DFT results

We ran HSE06 on Zn replacing La (ZnLa) in hexagonal lanthanum oxide (space group P-3m1) (charge -2, spin 1/2, about Cs symmetry, nucleus: La with 7 O at 2.39 to 2.73 Å, 5.54 Å from the atom with the most spin) (remark: this charge is never the stable one; the isotropic part lacks core polarization) and found that its eigenvalue of the ¹³⁹La hyperfine interaction tensor with the smallest absolute value is 25.4 MHz, its intermediate-magnitude principal value of the ¹³⁹La hyperfine tensor is 25.9 MHz and its largest-magnitude principal value of the HFC tensor A(¹³⁹La) is 28.4 MHz.